Calculated properties

- Fe₄ScSi₂ (P4₂/mnm, No. 136), neutral antisite Fe on the Si sublattice, supercell size: 28 atoms, reference: pure elements: HSE06 (remark: doubtful: it includes the strain energy of another functional's geometry) E_f 2.0 eV
- Ti₂Hf₂Se₇Te, neutral Se vacancy (site 3 of 7) in a sheet, 36-site supercell: r2SCAN vacuum work function 5.1 eV
- Ni₂RhHf (P4/mmm, No. 123), Ir incorporated on the Rh sublattice, 1 in every 8 substituted: r2SCAN mean density of states in a window of roughly ±0.4 eV centred on EF 0.538 states/eV per atom, DOS spin polarization near EF -47.71 %, net μ_spin per cell 5.26 Bohr magnetons, highest spin moment of any atom 0.352 Bohr magnetons
- GaInBAs₃ (P1, No. 1): PBE0 theoretical maximum bandgap in the neighbourhood of the Fermi energy 1.272 eV, theoretical HOMO-LUMO gap 1.272 eV
- GaAl2As3 (P63mc): PBEsol atomic volume 23 A^3/atom
- Zr₂Hf₃Se₆Te₄ (P3m1, No. 156), neutral antisite Se on the Te sublattice (site 1 of 4), supercell size: 45 atoms, reference: pure elements: r2SCAN+D3(BJ) E_f -0.9 eV
- WYN₃ (Pmc2₁, No. 26), (010) face, slab thickness = 11.8 Å: LDA electron affinity χ 4.0 eV
- K₂HSBr (P2₁/m, No. 11), (010) face, slab thickness = 12.0 Å: r2SCAN+D4 electron affinity χ 1.3 eV